r²SCAN+rVV10 gives Mo2B(001) deposited on MoSe2(0001) a shortest interatomic distance across the interface of 2.52 Å and an interface dipole Δ of 0.361 eV.
r²SCAN+rVV10 gives P213 OsSi(100) on P42/mnm SnO2(100) an interfacial work of separation of 2.18 J/m^2, a shortest interatomic distance across the interface of 1.63 Å and an interface dipole Δ of -1.29 eV.
r²SCAN+rVV10 with HSE06 band edges gives ZrS3(001) on a HfS3(001) substrate a VBM of ZrS3 relative to HfS3 of -0.0159 eV and a CBM of ZrS3 relative to HfS3 of 0.0124 eV.
HSE06+SOC predicts that the interface of Al0.0625Ga0.9375As0.4375Sb0.5625 with InxAl1−xAs (x = 0.75) grown on InP(001) has a CBM of In0.75Al0.25As relative to Al0.0625Ga0.9375As0.4375Sb0.5625 of -0.375 eV, a VBM of Al0.0625Ga0.9375As0.4375Sb0.5625 relative to In0.75Al0.25As of 0.476 eV, a calculated band gap of Al0.0625Ga0.9375As0.4375Sb0.5625 of 0.777 eV and a calculated band gap of In0.75Al0.25As of 0.878 eV.
DFT (r2SCAN) predicts that D03 Fe3Ga in Fm-3m has a ΔHf of -0.06 eV/atom.
r²SCAN+rVV10 gives GaS(0001) deposited on CrCl3(0001) an interfacial work of separation of 0.247 J/m^2, a shortest interatomic distance across the interface of 3.72 Å and an interface dipole Δ of 0.0310 eV.
r²SCAN+rVV10 with HSE06 band edges predicts that the Cu3Sn(001)/SrZn2P2(10-11) contact (remark: this method failed a lab check: a barrier's change between two metals on one substrate) has an n-type Schottky barrier of 1.14 eV and a p-type Schottky barrier of 0.302 eV.
r²SCAN+rVV10 with HSE06 band edges gives the 1L-WSSe (Se side down)/Ru(10-11) interface (remark: this method failed a lab check: a barrier's change between two contacts, against spectra) an n-type Schottky barrier of 0.995 eV and a p-type Schottky barrier of 0.935 eV.
r²SCAN with HSE06 band edges predicts that Ca3Be on an a-HfSiO4 substrate (remark: a learned potential made the glass; doubtful) has a p-type Schottky barrier of 5.16 eV.
r²SCAN with HSE06 band edges gives a Tb/ZnSe(001) stack (remark: this method failed a lab check: a barrier's change between two contacts on one III–V crystal; this method failed a lab check: a barrier's change between two nitrides or other such compounds on Si or Ge; 4f levels left out) an n-type Schottky barrier of 0.468 eV and a p-type Schottky barrier of 1.82 eV.
r²SCAN+rVV10 predicts that NaYS2(0001) deposited on RbLuS2(0001) has an interfacial work of separation of 1.18 J/m^2, a shortest interatomic distance across the interface of 3.05 Å and an interface dipole Δ of 1.81 eV.
HSE06+SOC gives the interface of ZnxCd1−xSe (x = 0.3125) with MgSe grown on ZnTe(001) a CBM of MgSe relative to Zn0.3125Cd0.6875Se of 1.09 eV, a VBM of Zn0.3125Cd0.6875Se relative to MgSe of 0.812 eV, a calculated band gap of Zn0.3125Cd0.6875Se of 1.48 eV and a calculated band gap of MgSe of 3.39 eV.
DFT (r2SCAN) gives Mo on an a-HfSiO4 substrate (remark: a learned potential made the glass; this method failed a lab check: effective work function on HfO₂) a gate electrode EWF of 4.04 eV.
r²SCAN+rVV10 predicts that ScNbO4(010) deposited on CdTe(110) has an interfacial work of separation of 0.285 J/m^2, a shortest interatomic distance across the interface of 2.39 Å and an interface dipole Δ of -0.232 eV.
r²SCAN+rVV10 with HSE06 band edges gives the YPd3(100)/tetragonal BaTiO3(100) contact (remark: this method failed a lab check: a barrier's change between two metals on one substrate) an n-type Schottky barrier of 0.112 eV and a p-type Schottky barrier of 3.17 eV.
DFT (r2SCAN) gives CsK2YNb2O8 in P-3m1 a misfit strain for the best symmetry-preserving match to 4H-SiC(0001) of 0.2 %, a minimal coincident interface area (MCIA) with 4H-SiC(0001) at 2% tolerance of 33 Å², an epitaxial strain on 4H-SiC(0001) at the optimal symmetry-conserving simple lattice match of 0.2 % and a lattice mismatch strain on 4H-SiC(0001) (best simple match) of 0.2 %.
r²SCAN+rVV10 with HSE06 band edges gives ZnSe(110) on a SrAu2O4(110) substrate a VBM of ZnSe relative to SrAu2O4 of 1.46 eV and a CBM of ZnSe relative to SrAu2O4 of 0.673 eV.
r²SCAN+rVV10 with HSE06 band edges gives InGaAs2(100) [zincblende (110)] on a ZnSnAs2(110) substrate a VBM of InGaAs2 relative to ZnSnAs2 of 0.0139 eV and a CBM of InGaAs2 relative to ZnSnAs2 of -0.0704 eV.
r²SCAN with HSE06 band edges gives an Al/GaP(110) stack (remark: this method failed a lab check: a barrier's change between two contacts on one III–V crystal; this method failed a lab check: a barrier's change between two nitrides or other such compounds on Si or Ge) an n-type Schottky barrier of 1.31 eV and a p-type Schottky barrier of 0.920 eV. Measurements on Al on GaP find a Schottky barrier for electrons of 1.06 eV (300 K, n-type; average where reported values spread) and a Schottky barrier for holes of 1.17 eV (Fermi level above valence maximum at interface, from Schottky barrier data).
r²SCAN+rVV10 gives Fm-3m Ag(111) on F-43m BAs(111)B, fit 2 (remark: this method failed a lab check: work of separation) an interfacial work of separation of 1.46 J/m^2.
r²SCAN+rVV10 with HSE06 band edges predicts that GaS on HfS2 has a CBM of GaS relative to HfS2 of 1.34 eV.
DFT (r2SCAN) predicts that Pt4InSn intermetallic in Cm has a volume per atom of 17.1 A^3/atom.
r²SCAN+rVV10 predicts that La2BiO2(101) deposited on SnO2(100) (remark: this method failed a lab check: work of separation) has an interfacial work of separation of 1.74 J/m^2.
r²SCAN+rVV10 with HSE06 band edges predicts that LiBr(100) on a rhombohedral BaTiO3(11-20) substrate has a VBM of LiBr relative to BaTiO3 of 1.06 eV and a CBM of LiBr relative to BaTiO3 of 3.53 eV.
DFT (r2SCAN) gives PbY2HfTa2O12 in P2/c a ΔHf of -3.15 eV/atom.
r²SCAN+rVV10 gives Fm-3m BaSe(100) on Fm-3m MgO(100) an interfacial work of separation of 0.428 J/m^2, a shortest interatomic distance across the interface of 2.90 Å and an interface dipole Δ of 0.0674 eV.
r²SCAN+rVV10 with HSE06 band edges gives Fm-3m Co(110) on Aea2 Si2CN4(100) (remark: this method failed a lab check: a barrier's change between two metals on one substrate) an n-type Schottky barrier of 2.93 eV and a p-type Schottky barrier of 2.84 eV.
r²SCAN+rVV10 with HSE06 band edges predicts that MgS(100) on an orthorhombic BiVO4(010) substrate has a VBM of MgS relative to BiVO4 of 2.06 eV and a CBM of MgS relative to BiVO4 of 2.35 eV.
HSE06+SOC predicts that In0.25Ga0.75N/Al0.5Ga0.5N on ZnO(0001) (remark: this method failed a lab check: barrier for holes) has a VBM of In0.25Ga0.75N relative to Al0.5Ga0.5N of 0.451 eV.
r²SCAN+rVV10 with HSE06 band edges predicts that Pm-3m FeNi3(100) on Fm-3m CaO(100) (remark: this method failed a lab check: a barrier's change between two metals on one substrate) has an n-type Schottky barrier of 1.65 eV and a p-type Schottky barrier of 3.66 eV.
r²SCAN+rVV10 with HSE06 band edges predicts that Fd-3m ZnGa2O4(100) on Fd-3m Ge(100) has a VBM of ZnGa2O4 relative to Ge of -3.57 eV and a CBM of ZnGa2O4 relative to Ge of 0.179 eV.
r²SCAN+rVV10 gives MgO(100) deposited on hexagonal Si3N4(10-10) an interfacial work of separation of 2.19 J/m^2, a shortest interatomic distance across the interface of 1.67 Å and an interface dipole Δ of -3.88 eV.